Simulation summary

We ran r²SCAN+U on CoF4Tl2 (C2/m) and found that its sizes of spin moments (with spin-orbit coupling, Co) is 2.62 μB.